Simulation summary

- LaMgRh in Pnma, orthorhombic, crystal structure from r2SCAN, cell edges b, a, c in order of increasing length: HSE06 ballistic conductance per area (across the (111) plane) 0.327 ×10¹⁵ S/m²
- LiPd2Sn in Fm-3m, cubic: PBEsol (remark: not checked against measurements; the lattice has imaginary phonons at 295 K in one or more functionals) ballistic conductance per area (across the (001) plane) 0.920 ×10¹⁵ S/m², ballistic conductance per area (across the (110) plane) 0.912 ×10¹⁵ S/m², ballistic conductance per area (across the (111) plane) 0.928 ×10¹⁵ S/m², ballistic conductance per area (mean over all planes) 0.918 ×10¹⁵ S/m²
- La3Pt3Bi4 in I-43d, cubic, r2SCAN-relaxed structure: PBEsol (remark: without dispersion, so weakly bound layers or chains may lie too far apart) ballistic conductance per area (across the (001) plane) 0.199 ×10¹⁵ S/m², ballistic conductance per area (across the (110) plane) 0.186 ×10¹⁵ S/m², ballistic conductance per area (across the (111) plane) 0.190 ×10¹⁵ S/m²
- Zr3Al2 in P42/mnm, tetragonal, r2SCAN-relaxed structure: r2SCAN+SOC ballistic conductance per area (across the (001) plane) 0.571 ×10¹⁵ S/m², ballistic conductance per area (across the (100) plane) 0.346 ×10¹⁵ S/m², ballistic conductance per area (across the (110) plane) 0.332 ×10¹⁵ S/m², ballistic conductance per area (across the (101) plane) 0.504 ×10¹⁵ S/m², ballistic conductance per area (across the (111) plane) 0.463 ×10¹⁵ S/m²
- E-phase TiNiSi, crystal structure from r2SCAN, cell edges b, a, c in order of increasing length: HSE06 ballistic conductance per area (across the (001) plane) 0.0428 ×10¹⁵ S/m², ballistic conductance per area (across the (100) plane) 0.0432 ×10¹⁵ S/m², ballistic conductance per area (across the (010) plane) 0.0677 ×10¹⁵ S/m², ballistic conductance per area (across the (110) plane) 0.0634 ×10¹⁵ S/m², ballistic conductance per area (across the (101) plane) 0.0417 ×10¹⁵ S/m², ballistic conductance per area (across the (011) plane) 0.0631 ×10¹⁵ S/m²
- β′-AgZn in Pm-3m, cubic: TASK (remark: not checked against measurements) ballistic conductance per area (across the (001) plane) 0.924 ×10¹⁵ S/m², ballistic conductance per area (across the (110) plane) 0.902 ×10¹⁵ S/m², ballistic conductance per area (across the (111) plane) 0.957 ×10¹⁵ S/m², ballistic conductance per area (mean over all planes) 0.924 ×10¹⁵ S/m²
- Ti3Pt5 in Ibam, orthorhombic, relaxed using the r2SCAN functional, a the shortest axis and b the longest: PBEsol ballistic conductance per area (across the (001) plane) 0.362 ×10¹⁵ S/m², ballistic conductance per area (across the (100) plane) 0.410 ×10¹⁵ S/m², ballistic conductance per area (across the (010) plane) 0.285 ×10¹⁵ S/m², ballistic conductance per area (across the (110) plane) 0.392 ×10¹⁵ S/m², ballistic conductance per area (across the (101) plane) 0.397 ×10¹⁵ S/m², ballistic conductance per area (across the (011) plane) 0.347 ×10¹⁵ S/m²
- NbAu2 in P6/mmm, r2SCAN structure: r2SCAN (remark: the lattice has imaginary phonons at 295 K in one or more functionals) ballistic conductance per area (across the (0001) plane) 0.611 ×10¹⁵ S/m², ballistic conductance per area (across the (10-10) plane) 0.259 ×10¹⁵ S/m², ballistic conductance per area (across the (11-20) plane) 0.265 ×10¹⁵ S/m², ballistic conductance per area (across the (10-11) plane) 0.554 ×10¹⁵ S/m²
- C15 HfNi2 in Fd-3m, cubic, r2SCAN-relaxed structure: r2SCAN ballistic conductance per area (across the (001) plane) 0.458 ×10¹⁵ S/m², ballistic conductance per area (across the (110) plane) 0.480 ×10¹⁵ S/m², ballistic conductance per area (across the (111) plane) 0.498 ×10¹⁵ S/m²
- CaAu in Cmcm, orthorhombic, relaxed using the r2SCAN functional, a the shortest axis and b the longest: r2SCAN ballistic conductance per area (across the (111) plane) 0.559 ×10¹⁵ S/m²
- CrB-type HfAl in Cmcm, orthorhombic, relaxed using the r2SCAN functional, a the shortest axis and b the longest: r2SCAN+SOC ballistic conductance per area (across the (001) plane) 0.421 ×10¹⁵ S/m², ballistic conductance per area (across the (100) plane) 0.829 ×10¹⁵ S/m², ballistic conductance per area (across the (010) plane) 0.404 ×10¹⁵ S/m², ballistic conductance per area (across the (110) plane) 0.811 ×10¹⁵ S/m², ballistic conductance per area (across the (101) plane) 0.739 ×10¹⁵ S/m², ballistic conductance per area (across the (011) plane) 0.417 ×10¹⁵ S/m²
- B2 RhGa in Pm-3m, cubic, r2SCAN-relaxed structure: HSE06 ballistic conductance per area (across the (001) plane) 0.521 ×10¹⁵ S/m², ballistic conductance per area (across the (110) plane) 0.453 ×10¹⁵ S/m², ballistic conductance per area (across the (111) plane) 0.469 ×10¹⁵ S/m²
- YRh2B2C in I4/mmm, tetragonal, r2SCAN-relaxed structure: r2SCAN+SOC ballistic conductance per area (across the (001) plane) 0.503 ×10¹⁵ S/m², ballistic conductance per area (across the (100) plane) 0.549 ×10¹⁵ S/m², ballistic conductance per area (across the (110) plane) 0.573 ×10¹⁵ S/m², ballistic conductance per area (across the (101) plane) 0.539 ×10¹⁵ S/m², ballistic conductance per area (across the (111) plane) 0.563 ×10¹⁵ S/m²
- ScGe in Cmcm: r2SCAN+SOC (remark: not checked against measurements) ballistic conductance per area (across the (111) plane) 0.562 ×10¹⁵ S/m², ballistic conductance per area (mean over all planes) 0.472 ×10¹⁵ S/m²
- Pd2Ga in Pnma, orthorhombic, crystal structure from r2SCAN, cell edges b, a, c in order of increasing length: HSE06 ballistic conductance per area (across the (001) plane) 0.631 ×10¹⁵ S/m², ballistic conductance per area (across the (100) plane) 0.419 ×10¹⁵ S/m², ballistic conductance per area (across the (010) plane) 0.601 ×10¹⁵ S/m², ballistic conductance per area (across the (110) plane) 0.551 ×10¹⁵ S/m², ballistic conductance per area (across the (101) plane) 0.504 ×10¹⁵ S/m², ballistic conductance per area (across the (011) plane) 0.639 ×10¹⁵ S/m²
- Mg3Au in P-3c1, trigonal, r2SCAN-relaxed structure: LAK ballistic conductance per area (across the (0001) plane) 0.406 ×10¹⁵ S/m², ballistic conductance per area (across the (10-10) plane) 0.467 ×10¹⁵ S/m², ballistic conductance per area (across the (11-20) plane) 0.480 ×10¹⁵ S/m², ballistic conductance per area (across the (10-11) plane) 0.460 ×10¹⁵ S/m²